Simulation summary

1. rutile HfO2 [P42/mnm]: DFT-PBE E − E_fluorite -66.10 meV atom⁻¹
2. Pt3TeS2Se3, sheet, +2% biaxial strain in its plane: PBE0@PBE computed VBM–CBM gap 2.43 eV